monoclinic ZrO2 in P21/c, #14, (Al_Zr + F_i) complex, charge -1, spin 1/2, about C1 symmetry, nucleus: Zr with 8 O at 2.05 to 2.36 Å, 2.23 Å from the atom with the most spin
functional: DD-PBE0 on HSE06 geometries
remark: this charge is never the stable one; the isotropic part lacks core polarization
anisotropic component (A∥ − A_iso)/2 of the ⁹¹Zr hyperfine tensor: 0.39 MHz